ωB97M-V//r2SCAN+rVV10 run on β-ZrF₄(100) with one added ZrF₄ unit, reaction Zr(PEt3)* + PEt3(g) → Zr(PEt3)2* at the added Zr atom (originally bonded to 6 F), periodic surface cell, 1.54 nm² in area (remark: not checked against measurements; a state may be metastable; crowded by its periodic images) finished: reaction energy for uptake of the ligand = -1.24 eV
HSE06 run on hexagonal lanthanum(III) oxide (space group P3̄m1, No. 164), Zn on the La site (Zn(La)), charge +2, spin 3/2, about C3v symmetry, nucleus: O with 1 Zn at 2.00 Å and 3 La at 2.43 to 2.61 Å, 3.13 Å from the atom with the most spin, mean of 3 alike (remark: a lower, rearranged state exists; the ground state is unsure) finished: oxygen-17 hyperfine interaction tensor eigenvalue closest to zero = 1.19 MHz, oxygen-17 hyperfine interaction tensor eigenvalue with the middle absolute value = -1.71 MHz, principal component of A(¹⁷O) with the largest absolute value = -6.33 MHz, A_iso^core(¹⁷O) = 2.88 MHz
PBEsol run on diffusive transport of tantalum along the Σ5[001](210) symmetric tilt GB in molybdenum (bcc) (remark: the same calculation in r2SCAN missed its lab check; may depend on the cell's width) finished: E_m of the Ta–vacancy complex on Mo sites, ∥ [001] = 2.14 eV, E_m of the Ta–vacancy complex on Mo sites, ∥ [12̄0] = 3.29 eV, diffusion barrier of the Ta interstitial or interstitialcy along [12̄0] = 2.49 eV
HSE06 + one-dimensional multiphonon theory run on rutile tin(IV) oxide, Sc on the Sn site (Sc(Sn)), N↑ − N↓ equivalent to 2 μB at q = +1 and 1 μB at q = 0 (remark: the carrier changes its orbital on the way; from an extrapolated curve; other routes probably dominate; such values missed their lab check badly, and real capture can be far faster) finished: electron capture cross-section σ_n at 300 K via direct multiphonon emission, defect charge q = +1 before capture = 1.2e-22 cm², electron capture cross-section σ_n at 150 K via direct multiphonon emission, defect charge q = +1 before capture = 1.8e-23 cm², electron capture cross-section σ_n at 450 K via direct multiphonon emission, defect charge q = +1 before capture = 5.1e-22 cm², direct multiphonon electron capture coefficient at 300 K for the defect in charge state +1 = 2.9e-15 cm³/s, thermal activation energy of σ_n near 300 K, electron capture at q = +1 = 0.09 eV
ωB97M-V//ωB97X-D3(BJ) run on gas-phase ion-pair formation e⁻ + TeH(NHtBu) → TeH⁻ + NHtBu⁺ (rearranged) + e⁻ (remark: not checked against measurements) finished: thermochemical onset at 0 K = 4.85 eV
PBEsol on r2SCAN geometries run on La atom occupying an Ta site in amorphous TaB₂, site average (remark: not checked against measurements; a learned potential made the glass) finished: substitution energy relative to bulk La and bulk Ta = 2.84 eV
PBEsol ΔSCF on r2SCAN+rVV10 geometries run on bare Ta(110), C atom (in C10H8Mg; bonded to H, 2 C and Mg; one of 5 alike) of reacted MgCp2 (split into C10H8Mg (on Ta) and 2 × H (on Ta)), coverage 0.81 per nm² (remark: its lab check passed, but had no case like this; other products may be lower) finished: BE(C 1s) relative to the Fermi edge with single-line experimental calibration = 284.48 eV
B3LYP-D4/C-PCM with no outer waters run on [Zn(C₁₀H₁₂N₂O₈)(OH)]3− in water, distorted octahedral, singlet, ligand bound by 2 amine N and 3 carboxyl O; ligand, in any protonation state: ethylenediaminetetraacetate finished: harmonic frequency of the highest-energy normal mode = 3819 cm⁻¹